Simulation summary

With HSE06, we obtain for IrRhAl2 (110) (Fm-3m, No. 225) (6.3 Å film) (remark: doubtful) a density of states within about 0.2 eV of the Fermi level of 0.353 states/eV per atom.
With r2SCAN+D3(BJ)+SOC, we obtain for YScGa (P4/nmm, No. 129) a density of states within about 0.2 eV of the Fermi level of 1.144 states/eV per atom.
With SCAN+rVV10, we obtain for a (100) film of Ta4Cr (about 7 Å thick ({210} on the underlying cubic axes)) a density of states within about 0.2 eV of the Fermi level of 1.087 states/eV per atom.
With PBEsol, we obtain for V3Cr (010) (Immm, No. 71) (4.1 Å film) a density of states within about 0.2 eV of the Fermi level of 1.547 states/eV per atom.
Calculations on δ-Pd2Al3 with optPBE-vdW yield a density of states within about 0.2 eV of the Fermi level of 0.242 states/eV per atom.
Calculations on IrCoNiAl3 (010) (Amm2, No. 38) (6.2 Å film) with r2SCAN yield a density of states within about 0.2 eV of the Fermi level of 0.382 states/eV per atom, a spin polarisation near the Fermi level of -14.45 % and a largest spin moment on one atom of 1.465 μB.
With PBEsol, we obtain for Ta2Mo3 (101) (P4/mmm, No. 123) (12.5 Å film) a density of states within about 0.2 eV of the Fermi level of 0.832 states/eV per atom.
Calculations on Mg2YAg (110) (F-43m, No. 216) (12.4 Å film) with HSEsol+SOC yield a density of states within about 0.2 eV of the Fermi level of 0.596 states/eV per atom.
With PBEsol, we obtain for BaIrNiAs2 (100) (I-4m2, No. 119) (8.0 Å film) a density of states within about 0.2 eV of the Fermi level of 0.560 states/eV per atom.
Calculations on the (100) surface of ScZrS (P4/nmm) (5.4 Å film) with r2SCAN yield a density of states within about 0.2 eV of the Fermi level of 0.745 states/eV per atom.
With PBEsol, we obtain for SrLaCu2As2 (11-20) (P-3m1, No. 164) (6.2 Å film) a density of states within about 0.2 eV of the Fermi level of 0.488 states/eV per atom.
With HSE06, we obtain for La2ScGe2 (100) (P4/mbm, No. 127) (11.2 Å film) a density of states within about 0.2 eV of the Fermi level of 0.538 states/eV per atom.